{"formula": "(101̄0)-oriented AlAg₂Y₃ surface", "sg": "P3̄m1, trigonal", "case": "film 4.4 angstroms in thickness", "xc": "HSE", "near-Fermi-level density of states (DOS, window half-width ≈ 0.2 eV) [states/eV per atom]": 0.805}
{"formula": "Ag2Cu3Al8", "sg": "Cmmm", "case": "(110) surface, 20.5 Å film", "xc": "AM05", "near-Fermi-level density of states (DOS, window half-width ≈ 0.2 eV) [states/eV per atom]": 0.277}
{"formula": "Cu₇Ag₂", "sg": "Immm, orthorhombic", "xc": "r2SCAN-L", "near-Fermi-level density of states (DOS, window half-width ≈ 0.2 eV) [states/eV per atom]": 0.275}
{"formula": "AlZnY₂", "sg": "P4/mmm, tetragonal", "xc": "r²SCAN", "near-Fermi-level density of states (DOS, window half-width ≈ 0.2 eV) [states/eV per atom]": 0.536, "mean Fermi velocity ⟨vF⟩ [10⁵ m/s]": 3.910}
{"formula": "Y3CuZn2", "sg": "P4/mmm", "xc": "SG4", "near-Fermi-level density of states (DOS, window half-width ≈ 0.2 eV) [states/eV per atom]": 0.955}
{"formula": "(110)-oriented Al₂CuCoRu₂ surface", "sg": "P4/mmm, tetragonal", "case": "film 8.2 angstroms in thickness", "xc": "HISS", "near-Fermi-level density of states (DOS, window half-width ≈ 0.2 eV) [states/eV per atom]": 0.284}
{"formula": "HfB₂", "case": "thin (101̄1)-oriented layer, ~15 Å thick", "xc": "r²SCAN", "near-Fermi-level density of states (DOS, window half-width ≈ 0.2 eV) [states/eV per atom]": 0.168}
{"formula": "(110)-oriented Ga₄ZnMg₅ surface", "sg": "P4/mmm, tetragonal", "case": "film 4.7 angstroms in thickness", "xc": "r²SCAN", "near-Fermi-level density of states (DOS, window half-width ≈ 0.2 eV) [states/eV per atom]": 0.326}